Computed values

When rhombohedral Cu3La (space group R-3m) is calculated with PET-OMat-S (machine-learned potential), the elastic constant C44 is 17.61 GPa, the ν_VRH is 0.363, the polycrystalline longitudinal sound velocity is 3.771 km s⁻¹, the speed of sound (shear waves, polycrystal) is 1.748 km s⁻¹ and the Debye temperature Θ_D from the average sound velocity is 220.4 K.
We ran GGA-PBEsol on tetragonal ordered Zn0.2Hg0.8Se0.4Te0.6 (space group I-4m2) and found that its elastic constant C44 is 21.04 GPa, its ν_VRH is 0.355, its polycrystalline longitudinal sound velocity is 2.972 km s⁻¹, its speed of sound (shear waves, polycrystal) is 1.410 km s⁻¹ and its Debye temperature Θ_D from the average sound velocity is 150.5 K.
When Ga2Al2AsSb3 (space group P3m1) is calculated with PET-MAD-S 1.6 (machine-learned potential), the elastic constant C44 is 25.29 GPa, the ν_VRH is 0.259, the theoretical Vickers hardness (H_v, empirical model) is 4.606 GPa, the polycrystalline longitudinal sound velocity is 4.447 km s⁻¹, the speed of sound (shear waves, polycrystal) is 2.536 km s⁻¹ and the Debye temperature Θ_D from the average sound velocity is 277.2 K.
We ran EAM (force field) on Ta4Au (space group I4/m) (remark: doubtful: it relaxed to a cell whose proportions differ from the given one's by over 8%) and found that its elastic constant C44 is 71.84 GPa, its ν_VRH is 0.347, its polycrystalline longitudinal sound velocity is 3.803 km s⁻¹, its speed of sound (shear waves, polycrystal) is 1.841 km s⁻¹ and its Debye temperature Θ_D from the average sound velocity is 233.6 K.
When cubic AuInYZn (space group F-43m) is calculated with GGA-PBEsol, the elastic constant C44 is 41.34 GPa, the Drude ħω_p (rms average over x, y and z) is 6.058 eV, the bulk resistivity × MFP, directional mean is 13.03 10⁻¹⁶ Ω m², the ν_VRH is 0.358, the polycrystalline longitudinal sound velocity is 3.628 km s⁻¹ and the speed of sound (shear waves, polycrystal) is 1.705 km s⁻¹.
We ran MACE-MPA-0 (machine-learned potential) on BaIrCuZn (space group R3m) and found that its elastic constant C44 is 12.69 GPa, its ν_VRH is 0.320, its polycrystalline longitudinal sound velocity is 3.444 km s⁻¹, its speed of sound (shear waves, polycrystal) is 1.772 km s⁻¹ and its Debye temperature Θ_D from the average sound velocity is 206.9 K.
When cubic AgCaCuIn (space group F-43m) is calculated with HSE06 hybrid DFT, the elastic constant C44 is 13.75 GPa, the ν_VRH is 0.383, the polycrystalline longitudinal sound velocity is 3.408 km s⁻¹, the speed of sound (shear waves, polycrystal) is 1.485 km s⁻¹ and the Debye temperature Θ_D from the average sound velocity is 182.1 K.
We ran PET-OMAD-S (machine-learned potential) on trigonal CaCd2Sb2 (space group P-3m1) and found that its elastic constant C44 is 12.03 GPa, its ν_VRH is 0.316, its polycrystalline longitudinal sound velocity is 3.348 km s⁻¹, its speed of sound (shear waves, polycrystal) is 1.735 km s⁻¹ and its Debye temperature Θ_D from the average sound velocity is 190.8 K.
We ran PET-OMAD-S+D3(BJ) (machine-learned potential) on rhombohedral In2SSe2 (space group R-3m) and found that its elastic constant C44 is 18.41 GPa and its ν_VRH is 0.286.
We ran GGA-PBEsol on cubic CrFe4Ni (space group F-43m) (remark: doubtful) and found that its elastic constant C44 is 137.4 GPa, its maximum local spin moment is 1.968 μ_B, its ν_VRH is 0.239, its polycrystalline longitudinal sound velocity is 6.517 km s⁻¹, its speed of sound (shear waves, polycrystal) is 3.815 km s⁻¹ and its Debye temperature Θ_D from the average sound velocity is 564.4 K.
We ran MACE-MPA-0 (machine-learned potential) on Zr2PdAu3 (space group P4mm) and found that its elastic constant C44 is 64.42 GPa and its ν_VRH is 0.360.
We ran MACE-MPA-0 (machine-learned potential) on trigonal AlAs2Ga5Sb4 (space group P3m1) and found that its elastic constant C44 is 9.95 GPa, its ν_VRH is 0.333, its theoretical Vickers hardness (H_v, empirical model) is 2.403 GPa, its polycrystalline longitudinal sound velocity is 3.580 km s⁻¹, its speed of sound (shear waves, polycrystal) is 1.791 km s⁻¹ and its Debye temperature Θ_D from the average sound velocity is 196.4 K.